DFT results

Crystal, Space group, System, Theory, Result
Nb6AlSiC4, P-6m2, "Cl substituting for C (site 2 of 2), 1 in 16", GGA-PBEsol, mean density of states in a window of roughly ±0.4 eV centred on EF 0.404 states/eV per atom
La₂Pt₃AuSi₄, C2, "neutral nitrogen at an interstitial site (Nᵢ), 30-atom cell", GGA-PBEsol, mean density of states in a window of roughly ±0.4 eV centred on EF 0.392 states/eV per atom
SnGe, P3m1, -, r²SCAN, mean density of states in a window of roughly ±0.4 eV centred on EF 0.118 states/eV per atom
Sn₄As₃, R3̄m, "neutral missing tin atom (V_Sn) (3-fold site), 28-atom cell", r2SCAN+rVV10, mean density of states in a window of roughly ±0.4 eV centred on EF 0.342 states/eV per atom
PtNi₃Si₄, Pmc2₁, "neutral interstitial platinum (Ptᵢ), 32-atom cell", AM05, mean density of states in a window of roughly ±0.4 eV centred on EF 0.292 states/eV per atom
Y₂Sc₂Si₃, P6̄m2, "germanium substitutional on silicon (Ge_Si) (8-fold site), 1 in 12", GGA-PBEsol, mean density of states in a window of roughly ±0.4 eV centred on EF 0.563 states/eV per atom
Ta, Im-3m, "In substituting for Ta, 1 in 32", GGA-PBE, mean density of states in a window of roughly ±0.4 eV centred on EF 1.201 states/eV per atom
MnFe2Pt4Ni5, P4mm, "Au substituting for Ni (next to 4 Fe, 4 Ni and 4 Pt), 10% Au", GGA-PBEsol, mean density of states in a window of roughly ±0.4 eV centred on EF 0.942 states/eV per atom; degree of spin polarisation around EF -34.87 %; total spin magnetic moment of the cell 28 μ_B; highest spin moment of any atom 3.461 μ_B
Mo₅B₂Si, Fmmm, "indium substitutional on silicon (In_Si), 1 in 4", GGA-PBEsol, mean density of states in a window of roughly ±0.4 eV centred on EF 0.624 states/eV per atom
Ca₂As₅P, Cm, -, TPSS, mean density of states in a window of roughly ±0.4 eV centred on EF 0.092 states/eV per atom
PdCo2Si6, P-3m1, "Mo substituting for Pd, 1 in 4", rev-vdW-DF2, mean density of states in a window of roughly ±0.4 eV centred on EF 0.284 states/eV per atom
Sm-type Li, -, "neutral interstitial lithium (Liᵢ), 48-atom cell", LAK, mean density of states in a window of roughly ±0.4 eV centred on EF 0.383 states/eV per atom